When U6Fe16Si7C [Fm-3m] is calculated with r²SCAN, the orbital-resolved DOS at EF for U 6d (eV⁻¹ per U atom) is 0.43, the orbital-resolved DOS at EF for U 5f (eV⁻¹ per U atom) is 1.23, the orbital-resolved DOS at EF for Fe 3d (eV⁻¹ per Fe atom) is 0.76, the orbital-resolved DOS at EF for Si 3p (eV⁻¹ per Si atom) is 0.29 and the orbital-resolved DOS at EF for C 2p (eV⁻¹ per C atom) is 0.22. We ran r²SCAN on the nickel gold fluoride NiAuF [Pmn21] and found that its orbital-resolved DOS at EF for Ni 3d (eV⁻¹ per Ni atom) is 0.43, its orbital-resolved DOS at EF for Au 5d (eV⁻¹ per Au atom) is 0.086 and its orbital-resolved DOS at EF for F 2p (eV⁻¹ per F atom) is 0.030. We ran r²SCAN on CaZnSn intermetallic [P63/mmc] and found that its orbital-resolved DOS at EF for Ca 3d (eV⁻¹ per Ca atom) is 0.13, its orbital-resolved DOS at EF for Zn 3d (eV⁻¹ per Zn atom) is 0.002, its orbital-resolved DOS at EF for Sn 5s (eV⁻¹ per Sn atom) is 0.005 and its orbital-resolved DOS at EF for Sn 5p (eV⁻¹ per Sn atom) is 0.056. We ran r2SCAN+rVV10 on the nickel bismuth telluride NiBi3Te [P21/m] and found that its orbital-resolved DOS at EF for Ni 3d (eV⁻¹ per Ni atom) is 0.38, its orbital-resolved DOS at EF for Bi 6s (eV⁻¹ per Bi atom) is 0.024, its orbital-resolved DOS at EF for Bi 6p (eV⁻¹ per Bi atom) is 0.32, its orbital-resolved DOS at EF for Te 5s (eV⁻¹ per Te atom) is 0.030 and its orbital-resolved DOS at EF for Te 5p (eV⁻¹ per Te atom) is 0.34.